{"formula": "Zn2HgS3", "sg": "C2, No. 5", "xc": "PBEsol", "electron effective mass m* [mₑ]": 0.19}
{"formula": "Be2Si2N3Sb", "sg": "C2, No. 5", "xc": "r2SCAN", "remark": "doubtful", "electron effective mass m* [mₑ]": 0.69}
{"formula": "NbCsK2O4", "sg": "I-4, No. 82", "xc": "PBEsol", "electron effective mass m* [mₑ]": 0.58}
{"formula": "Bi2Ag2RbNa2K", "sg": "Pm, No. 6", "xc": "r2SCAN", "electron effective mass m* [mₑ]": 0.18}
{"formula": "Ca2HFCl2", "sg": "P-4m2, No. 115", "xc": "TPSS", "electron effective mass m* [mₑ]": 0.61}
{"formula": "MgBaS2", "sg": "Cmcm, No. 63", "xc": "PBEsol", "electron effective mass m* [mₑ]": 0.47}
{"formula": "SnHfCa2O6", "sg": "C2/m, No. 12", "xc": "AM05", "electron effective mass m* [mₑ]": 0.50}
{"formula": "Na2CdGeTe2Se2", "sg": "C2", "xc": "AM05", "electron effective mass m* [mₑ]": 0.13}
{"formula": "AlCd2LiS4", "sg": "I-42m, No. 121", "xc": "AK13", "electron effective mass m* [mₑ]": 0.40}
{"formula": "PbBaSe2", "sg": "P63/mmc, No. 194", "xc": "PBEsol", "electron effective mass m* [mₑ]": 0.22}
{"formula": "AgKTe", "sg": "P63/mmc, No. 194", "xc": "WC", "electron effective mass m* [mₑ]": 0.06}
{"formula": "Al2GaAs2Sb", "sg": "Pm, No. 6", "xc": "r2SCAN", "electron effective mass m* [mₑ]": 0.28}